compound  space group  functional  result
CsTe2O6  Fd-3m  r2SCAN  ε2^inter(3 eV) 0.17; ε2^inter(5 eV) 1.8
YScIr  C2/m  r2SCAN  ε2^inter(0.5 eV) 64; ε2^inter(0.75 eV) 31; ε2^inter(1 eV) 19; ε2^inter(1.25 eV) 20; ε2^inter(1.5 eV) 26; ε2^inter(2 eV) 15
Sn2Ag5Sr  #71  r2SCAN  ε2^inter(3 eV) 7.8; ε2^inter(5 eV) 5.3
AlAg2Pd2Sr  #65  r2SCAN  ε2^inter(0.5 eV) 57; ε2^inter(0.75 eV) 24; ε2^inter(1 eV) 18; ε2^inter(1.25 eV) 16; ε2^inter(1.5 eV) 12; ε2^inter(2 eV) 15
ZnYCa  #107  r2SCAN  ε2^inter(3 eV) 5.6; ε2^inter(5 eV) 4.5
Al20Cr2La  #227  r2SCAN  ε2^inter(3 eV) 19; ε2^inter(5 eV) 7.1
ZnFeTi6  #139  r2SCAN  ε2^inter(0.5 eV) 69; ε2^inter(0.75 eV) 59; ε2^inter(1 eV) 43; ε2^inter(1.25 eV) 36; ε2^inter(1.5 eV) 28; ε2^inter(2 eV) 20
AlIn3Ba  #107  r2SCAN  ε2^inter(3 eV) 14; ε2^inter(5 eV) 3.9
Ca4IrAu  C2/c  r2SCAN  ε2^inter(0.5 eV) 59; ε2^inter(0.75 eV) 41; ε2^inter(1 eV) 31; ε2^inter(1.25 eV) 25; ε2^inter(1.5 eV) 19; ε2^inter(2 eV) 11
CoNb3B7  #63  r2SCAN  ε2^inter(3 eV) 14; ε2^inter(5 eV) 10
ZrLi2P2  #164  r2SCAN  ε2^inter(0.5 eV) 0.00; ε2^inter(0.75 eV) 0.83; ε2^inter(1 eV) 7.0; ε2^inter(1.25 eV) 14; ε2^inter(1.5 eV) 19; ε2^inter(2 eV) 18
Zn2CuSc  #63  r2SCAN  ε2^inter(0.5 eV) 70; ε2^inter(0.75 eV) 52; ε2^inter(1 eV) 35; ε2^inter(1.25 eV) 23; ε2^inter(1.5 eV) 23; ε2^inter(2 eV) 22